DFT results

Pca21-phase HfO2 doped with 6.25% La and 6.25% Gd (cation-site basis) and containing 3.12% compensating O vacancies (O-site basis) (fully relaxed, single Hf28La2Gd2O62 SQS) was studied in r2SCAN+rVV10 (remark: not checked against measurements), where its average high-frequency dielectric constant ε∞ equals 4.64.

Within r2SCAN+rVV10, polar orthorhombic (Pca21) HfO2 with Sr on 9.38% of the cation sites and compensating vacancies on 4.69% of the O sites (stress-free, one quasi-random Hf29Sr3O61 cell) (remark: not checked against measurements; the polar phase is strongly distorted) is found to have an average high-frequency dielectric constant ε∞ of 4.55.

the monoclinic polymorph of ZrO2 (P21/c) with 12.5% overall cation-site Ge occupancy built up by filling adjacent cation layers in turn parallel to the bc plane of the polar phase (supercell of Zr28Ge4O64, σij = 0 for all components) was studied in r2SCAN+rVV10 (remark: not checked against measurements), where its average high-frequency dielectric constant ε∞ equals 4.83.

tetragonal (P42/nmc) ZrO2:Ni with Ni at a cation-site fraction of 9.38% and compensating V_O at an O-site fraction of 4.69% (fully relaxed, single Zr29Ni3O61 SQS) was studied in r2SCAN (remark: not checked against measurements; the tetragonal cell is distorted, and is tetragonal only on average), where its average high-frequency dielectric constant ε∞ equals 5.04.

Within r2SCAN+rVV10, P42/nmc tetragonal ZrO2 containing 9.38% scandium and 9.38% vanadium on the metal sites (fully relaxed, single Zr26Sc3V3O64 SQS) (remark: not checked against measurements; the cell is held, and may deform if free) is found to have an average high-frequency dielectric constant ε∞ of 5.21.

Within r2SCAN, La-substituted polar orthorhombic Hf0.5Zr0.5O2 with La on 6.25% of cation sites and 1.56% of the O sites vacant to compensate it (fully relaxed, single Hf15Zr15La2O63 SQS) (remark: not checked against measurements) is found to have an average high-frequency dielectric constant ε∞ of 4.83.

tetragonal (P42/nmc) HfO2:Er with Er at a cation-site fraction of 6.25% and compensating V_O at an O-site fraction of 1.56% (fully relaxed, single Hf30Er2O63 SQS) was studied in r2SCAN+rVV10 (remark: not checked against measurements), where its average high-frequency dielectric constant ε∞ equals 4.72.

Within r2SCAN+rVV10, tetragonal (P42/nmc) ZrO2 with Y on 12.5% of the cation sites and W on 6.25% of the cation sites (stress-free, one quasi-random Zr26Y4W2O64 cell) (remark: not checked against measurements; the tetragonal cell is distorted, and is tetragonal only on average) is found to have an average high-frequency dielectric constant ε∞ of 5.03.

tetragonal (P42/nmc) HfO2:Sr with Sr at a cation-site fraction of 3.12% and compensating V_O at an O-site fraction of 1.56% (coherent with the (001) plane of the polar phase at -2% biaxial strain, in its own most stable orientation, one SQS supercell (Hf31SrO63)) was studied in PBEsol (remark: not checked against measurements; the tetragonal cell is distorted, and is tetragonal only on average), where its average high-frequency dielectric constant ε∞ equals 5.10.

polar orthorhombic (Pca21) Hf0.5Zr0.5O2 with Sm on 18.8% of the cation sites and compensating vacancies on 4.69% of the O sites (stress-free, one quasi-random Hf13Zr13Sm6O61 cell) was studied in r2SCAN+rVV10 (remark: not checked against measurements; the polar phase is strongly distorted; a more distorted form of the stress-free polar phase is lower), where its average high-frequency dielectric constant ε∞ equals 4.72.

tetragonal (P42/nmc) HfO2:Mg with Mg at a cation-site fraction of 9.38% and compensating V_O at an O-site fraction of 4.69% (fully relaxed, single Hf29Mg3O61 SQS) was studied in LDA (remark: not checked against measurements; the tetragonal cell is distorted, and is tetragonal only on average; nearer to cubic than to tetragonal), where its average high-frequency dielectric constant ε∞ equals 4.97.

Within r2SCAN, cation-anion co-doped m-ZrO2 (P21/c), La on 3.12% of cation sites, F on 1.56% of anion sites (fully relaxed, single Zr31LaO63F SQS) (remark: not checked against measurements) is found to have an average high-frequency dielectric constant ε∞ of 4.80.